InGa2AlO6 [R3] was studied in HSE06@PBE, where its theoretical band gap equals 4.00 eV.
Within rev-vdW-DF2, Ti₂Sn₂SSe₇ [P3m1, trigonal] (under uniaxial strain of +1.6% in the [112̄0] direction) is found to have a theoretical band gap of 0.00 eV.